{"formula": "trigonal copper(I) iodide (CuI)", "sg": "P3m1, No. 156", "xc": "r²SCAN+rVV10", "average Bader charge of Cu [e]": 0.35, "average Bader charge of I [e]": -0.35}
{"formula": "orthorhombic TaW5Mo2", "sg": "Pbam, No. 55", "xc": "DFT (r2SCAN)", "electronic density of states at the Fermi level N(EF) [per eV per atom]": 0.39}
{"formula": "orthorhombic CaPtGaSn", "sg": "Cmc21, No. 36", "xc": "DFT (r2SCAN)", "wavelength of the reflectance dip [nm]": 490, "R at the reflectance dip [%]": 45}
{"formula": "cubic La3Y2Ga3O12", "sg": "Ia-3d, No. 230", "xc": "r²SCAN + spin-orbit coupling", "magnitude of the valence-band spin splitting [meV]": 0.00, "α (VB spin splitting) [eV Å]": 0.00, "spin splitting of the conduction band [meV]": 0.00, "linear spin-splitting coefficient of the conduction band [eV Å]": 0.00}
{"formula": "orthorhombic RbAg2NbSe4", "sg": "Ama2, No. 40", "xc": "r²SCAN+rVV10", "Nb quadrupolar coupling constant CQ (absolute value) [MHz]": 12.1, "highest-frequency Nb NQR line [MHz]": 2.02}
{"formula": "tetragonal Mo5GeB2", "sg": "I4/mcm, No. 140", "xc": "DFT (r2SCAN)", "bulk modulus [GPa]": 272}
{"formula": "LiAc(CO3)2", "sg": "C2/c", "xc": "r²SCAN + spin-orbit coupling", "magnitude of the valence-band spin splitting [meV]": 0.00, "α (VB spin splitting) [eV Å]": 0.00, "spin splitting of the conduction band [meV]": 0.00, "linear spin-splitting coefficient of the conduction band [eV Å]": 0.00}
{"formula": "tetragonal SrAu4Al2", "sg": "I4/mmm, No. 139", "xc": "DFT (r2SCAN)", "shortest Al–Al distance [Å]": 2.74, "shortest Au–Au distance [Å]": 2.79, "first-neighbor distance r(Sr–Au) [Å]": 2.96}
{"formula": "orthorhombic Sr2IrZn", "sg": "Amm2, No. 38", "xc": "DFT (r2SCAN)", "electronic density of states at the Fermi level N(EF) [per eV per atom]": 0.43}
{"formula": "trigonal Mg3Au2", "sg": "P-3m1, No. 164", "xc": "DFT (r2SCAN)", "volume per atom [Å³/atom]": 19.9}
{"formula": "monoclinic RbNa4Br5", "sg": "C2/m, No. 12", "xc": "r²SCAN + spin-orbit coupling", "magnitude of the valence-band spin splitting [meV]": 0.00, "α (VB spin splitting) [eV Å]": 0.00, "spin splitting of the conduction band [meV]": 0.00, "linear spin-splitting coefficient of the conduction band [eV Å]": 0.00}
{"formula": "AsSe2", "sg": "C2", "xc": "r²SCAN+rVV10 shifted to the HSE06 gap", "refractive index extrapolated to infinite wavelength": 3.18, "high-frequency dielectric constant": 10.1, "real refractive index (589 nm)": 3.89, "long-wavelength birefringence": 0.566, "Δn at 589 nm": 0.979, "lowest photon energy with direct absorption coefficient α_dir ≥ 1 μm⁻¹ [eV]": 1.90}
{"formula": "orthorhombic silicon (Si)", "sg": "Cmcm, No. 63", "xc": "r²SCAN + spin-orbit coupling", "magnitude of the valence-band spin splitting [meV]": 0.00, "α (VB spin splitting) [eV Å]": 0.00, "spin splitting of the conduction band [meV]": 0.00, "linear spin-splitting coefficient of the conduction band [eV Å]": 0.00}
{"formula": "Rb2SbF5", "sg": "Cmcm", "xc": "DFT (r2SCAN)", "electron effective mass along c [m0]": 0.83, "electron effective mass along the a axis [m0]": 1.2, "effective electron mass in the b direction [m0]": 1.6}
{"formula": "orthorhombic NbO(AsO4)", "sg": "Pnma, No. 62", "xc": "DFT (r2SCAN)", "stiffness matrix element C44 [GPa]": 64.7, "stiffness matrix element C55 [GPa]": 26.6, "stiffness matrix element C66 [GPa]": 22.0}
{"formula": "orthorhombic CsBiHg2S4", "sg": "I222, No. 23", "xc": "r²SCAN+rVV10", "effective mass of electrons [m0]": 0.51}
{"formula": "ZnCoO(PO4)", "sg": "P-1", "xc": "r²SCAN+U", "occupation n_2p per O atom": 5.1, "occupied O 2p band center relative to the valence band maximum [eV]": -3.44}
{"formula": "triclinic C26H26O8", "sg": "P-1, No. 2", "xc": "r²SCAN+rVV10", "occupation n_2p per C atom": 2.7, "occupied C 2p band center relative to the valence band maximum [eV]": -4.33, "occupation n_1s per H atom": 0.7, "occupied H 1s band center relative to the valence band maximum [eV]": -4.99, "occupation n_2p per O atom": 4.6, "occupied O 2p band center relative to the valence band maximum [eV]": -3.44}
{"formula": "rhombohedral NaBaB9O15", "sg": "R3c, No. 161", "xc": "DFT (r2SCAN)", "average Bader volume of Na [Å^3]": 8.7, "average Bader volume of Ba [Å^3]": 26.0, "average Bader volume of B [Å^3]": 1.5, "average Bader volume of O [Å^3]": 16.6}
{"formula": "orthorhombic YFeIr", "sg": "Imma, No. 74", "xc": "DFT (r2SCAN)", "Y local moment [μB]": -0.20, "Fe local moment [μB]": 2.91, "Ir local moment [μB]": 0.33}
{"formula": "tetragonal V2Ni9Sn", "sg": "P4/mmm, No. 123", "xc": "DFT (r2SCAN)", "magnetisation μ0M [T]": 0.13, "electron spin polarisation at εF [%]": 67}
{"formula": "trigonal Fr3KHg2F9", "sg": "P-3m1, No. 164", "xc": "DFT (r2SCAN)", "formation energy per atom [eV/atom]": -2.28}
{"formula": "tetragonal LaAu2AlGe", "sg": "P4/nmm, No. 129", "xc": "DFT (r2SCAN)", "L* value": 76, "color coordinate a*": -2, "b*": -1, "C*": 3}
{"formula": "rhombohedral MgAg2Ga2", "sg": "R-3m, No. 166", "xc": "DFT (r2SCAN)", "electric field gradient (EFG) Vzz at magnesium nuclei [×10²¹ V/m²]": 0.07, "η of the EFG at Mg": 0.00, "Mg quadrupolar coupling constant CQ (absolute value) [MHz]": 0.327, "highest-frequency Mg NQR line [MHz]": 0.098, "electric field gradient (EFG) Vzz at silver nuclei [×10²¹ V/m²]": 2.66, "η of the EFG at Ag": 0.00}